First-principles data

At the WC level, a neutral phosphorus vacancy (next to 3 Al and 1 Ga) in Al4GaP5 (space group Imm2) (30-atom supercell) (remark: doubtful: the moment doesn't fit the electron count, so bands are partly filled on this k-mesh) shows a cell spin magnetic moment of 0.889 Bohr magnetons and a maximum spin magnetic moment on a single atom of 0.078 Bohr magnetons.

According to HSE, lead at the aluminum position in aluminum antimonide (space group P3m1) (sublattice concentration 1/18) (remark: doubtful) has a cell spin magnetic moment of 1 Bohr magnetons.

At the revTPSS level, a neutral magnesium vacancy in ZnCdMgO3 (space group P-3m1) (48-atom supercell) shows a cell spin magnetic moment of 1.983 Bohr magnetons and a maximum spin magnetic moment on a single atom of 0.197 Bohr magnetons.

At the GGA-PBE level, a neutral gallium vacancy in GaAlYLaO6 (space group R3) (40-atom supercell) shows a cell spin magnetic moment of 2.999 Bohr magnetons and a maximum spin magnetic moment on a single atom of 0.281 Bohr magnetons.

According to GGA-PBEsol, a neutral indium vacancy in GaInN2 (space group P3m1) (36-atom supercell) has a cell spin magnetic moment of 2.972 Bohr magnetons and a maximum spin magnetic moment on a single atom of 0.477 Bohr magnetons.

According to rev-vdW-DF2, selenium at the chlorine position (next to 2 Zn) in ZnMgCl4 (space group P-4m2) (with 6.25% selenium) has a cell spin magnetic moment of 0.999 Bohr magnetons and a maximum spin magnetic moment on a single atom of 0.516 Bohr magnetons.

At the PBE+rVV10L level, nitrogen at the oxygen position (site 1 of 4) in HfSi3O8 (space group C2) (sublattice concentration 1/16) shows a cell spin magnetic moment of 1 Bohr magnetons and a maximum spin magnetic moment on a single atom of 0.522 Bohr magnetons.

According to LAK, a neutral magnesium vacancy (4-fold site) in Ti3Mg2O8 (space group P63mc) (26-atom supercell) has a cell spin magnetic moment of 2 Bohr magnetons and a maximum spin magnetic moment on a single atom of 0.584 Bohr magnetons.

At the GGA-PBEsol level, tellurium at the chlorine position in a sheet of Ge4P2BrCl (sublattice concentration 1/4) (remark: doubtful: the moment doesn't fit the electron count, so bands are partly filled on this k-mesh) shows a cell spin magnetic moment of 0.555 Bohr magnetons and a maximum spin magnetic moment on a single atom of 0.075 Bohr magnetons.

According to HSE, a neutral native indium interstitial in GaIn3P3Sb (space group Pm) (32-atom supercell) (remark: doubtful) has a cell spin magnetic moment of 0.000 Bohr magnetons and a maximum spin magnetic moment on a single atom of 0.000 Bohr magnetons.

At the GGA-PBE level, a neutral native chlorine interstitial in Cs2ClBr (space group P4/mmm) (32-atom supercell at +1.2% (001) epitaxial strain) shows a cell spin magnetic moment of 1 Bohr magnetons and a maximum spin magnetic moment on a single atom of 0.375 Bohr magnetons.

At the GGA-PBE level, carbon at the nitrogen position (site 3 of 4) in SnZn2GeN4 (space group Pc) (with 12.5% carbon) (remark: doubtful: the moment doesn't fit the electron count, so bands are partly filled on this k-mesh) shows a cell spin magnetic moment of 0.810 Bohr magnetons and a maximum spin magnetic moment on a single atom of 0.207 Bohr magnetons.

According to GGA-PBEsol, a neutral nitrogen vacancy (next to 1 B) in AlBN2 (space group P3m1) (36-atom supercell at -1% (0001) epitaxial strain) has a cell spin magnetic moment of 0.999 Bohr magnetons and a maximum spin magnetic moment on a single atom of 0.239 Bohr magnetons.

According to WC, germanium at the phosphorus position in niobium oxyphosphate (space group P4/nmm) (sublattice concentration 1/4) (remark: doubtful) has a cell spin magnetic moment of 0.001 Bohr magnetons and a maximum spin magnetic moment on a single atom of 0.000 Bohr magnetons.

According to GGA-PBE, nitrogen at the oxygen position (next to 1 W) in MoWO6 (space group P4mm) (with 8.33% nitrogen) has a cell spin magnetic moment of 1 Bohr magnetons and a maximum spin magnetic moment on a single atom of 0.593 Bohr magnetons.

At the r²SCAN level, nitrogen at the oxygen position in tetragonal germanium dioxide (sublattice concentration 1/16) shows a cell spin magnetic moment of 1 Bohr magnetons.